Computed values

polar o-phase (Pca21) HfO2 (010) film with 6 layers of metal ions and vacuum on both sides, substitutions of 2 N for 3 O on both sides, 1 per 26 Å² cell on each, polar c-axis by r2SCAN+rVV10 (remark: not checked against measurements; the k-mesh can miss a band edge) → electron affinity (from the bulk band edge, mean of both faces) 2.56 eV